DFT results

## cubic NaTl2BiF6 [Fm-3m, #225]
r2SCAN results
ε_inf: 2.95
frequency of the lowest Γ-point optical mode: -82 cm^-1
highest phonon frequency at Γ with the non-analytical term correction: 480 cm^-1

## trigonal Bi2O3 [P-3m1, #164]
r2SCAN results
ε_inf: 7.67
lowest optic-mode frequency ω_opt,min: -62 cm^-1
highest phonon frequency at Γ with the non-analytical term correction: 509 cm^-1

## cubic Cs2YCuBr6 [Fm-3m, #225]
r2SCAN results
ε_inf: 3.64
lowest optic-mode frequency ω_opt,min: 27 cm^-1
highest phonon frequency at Γ with the non-analytical term correction: 218 cm^-1
vibrational frequency of Cu with all other atoms fixed: 51 cm^-1

## KSnTaS5 [P1]
r2SCAN results
ε_inf: 5.91

## monoclinic GaBr2O4(ClO2) [P2_1, #4]
r2SCAN results
ε_inf: 3.14
frequency of the lowest Γ-point optical mode: 30 cm^-1
highest phonon frequency at Γ with the non-analytical term correction: 873 cm^-1

## cubic KTl2InF6 [Fm-3m, #225]
HSE06 results
ε_inf: 2.46
frequency of the lowest Γ-point optical mode: -88 cm^-1
highest phonon frequency at Γ with the non-analytical term correction: 513 cm^-1

## PtSnSe [P213]
r2SCAN results
ε_inf: 21.84
lowest optic-mode frequency ω_opt,min: 84 cm^-1
highest phonon frequency at Γ with the non-analytical term correction: 207 cm^-1
refractive index for light polarised along the slowest principal axis: 4.67
mean Born dynamical charge on Pt: -2.72 e

## orthorhombic Ba4Ti3O10 [Fmm2, #42]
r2SCAN results
ε_inf: 4.99
frequency of the lowest Γ-point optical mode: 64 cm^-1
highest phonon frequency at Γ with the non-analytical term correction: 675 cm^-1

## LaPaO4 [R-3m]
r2SCAN results
ε_inf: 5.02
frequency of the lowest Γ-point optical mode: 108 cm^-1
highest phonon frequency at Γ with the non-analytical term correction: 633 cm^-1

## tetragonal CsBrF2 [P4/mmm, #123]
HSE06 results
ε_inf: 2.27
frequency of the lowest Γ-point optical mode: 47 cm^-1
highest phonon frequency at Γ with the non-analytical term correction: 511 cm^-1

## tetragonal Cs2ZnF4 [I4/mmm, #139]
r2SCAN results
ε_inf: 2.46

## rhombohedral AuAlGeTe3 [R3m, #160]
r2SCAN results
ε_inf: 22.39

## Hf(BO3)F [Pmma]
HSE06 results
ε_inf: 2.75
frequency of the lowest Γ-point optical mode: -31 cm^-1
highest phonon frequency at Γ with the non-analytical term correction: 1647 cm^-1

## wolframite InTaO4 [P2/c, #13]
r2SCAN results
ε_inf: 4.50
frequency of the lowest Γ-point optical mode: 108 cm^-1
highest phonon frequency at Γ with the non-analytical term correction: 821 cm^-1

## monoclinic BiZrSbS5 [Cm, #8]
r2SCAN results
ε_inf: 10.37

## trigonal CaMg2Bi2 [P-3m1, #164]
r2SCAN results
ε_inf: 10.76

## monoclinic LiYO2
HSE06 results
ε_inf: 3.27
frequency of the lowest Γ-point optical mode: 124 cm^-1
highest phonon frequency at Γ with the non-analytical term correction: 725 cm^-1

## rhombohedral AgGa2O4H [R-3m, #166]
r2SCAN results
ε_inf: 4.61

## cubic Ac3Cu3Sb4 [I-43d, #220]
r2SCAN results
ε_inf: 20.02
frequency of the lowest Γ-point optical mode: 56 cm^-1
highest phonon frequency at Γ with the non-analytical term correction: 146 cm^-1

## trigonal Ge2TeI2 [P-3m1, #164]
r2SCAN results
ε_inf: 13.61

## tetragonal HgCd(SCN)4 [I-4, #82]
r2SCAN results
ε_inf: 3.43
frequency of the lowest Γ-point optical mode: 29 cm^-1
highest phonon frequency at Γ with the non-analytical term correction: 2204 cm^-1

## rhombohedral KNb(BO3)2 [R-3, #148]
r2SCAN results
ε_inf: 3.41
lowest optic-mode frequency ω_opt,min: 119 cm^-1
highest phonon frequency at Γ with the non-analytical term correction: 1428 cm^-1
total width Δω of the hyperbolic spectral ranges: 465 cm^-1
ω_min of the polar optical modes: 120 cm^-1

## KScTe2 [R-3m]
PBEsol results
ε_inf: 8.54
frequency of the lowest Γ-point optical mode: 93 cm^-1
highest phonon frequency at Γ with the non-analytical term correction: 245 cm^-1
maximum principal value of the scandium Born effective charge tensor: 4.74 e
refractive index for light polarised along the slowest principal axis: 3.15

## monoclinic Li2Mg2HfSe5 [C2/m, #12]
r2SCAN results
ε_inf: 6.97
lowest optic-mode frequency ω_opt,min: 9 cm^-1
highest phonon frequency at Γ with the non-analytical term correction: 317 cm^-1
refractive index for light polarised along the slowest principal axis: 2.69
maximum principal value of the hafnium Born effective charge tensor: 7.00 e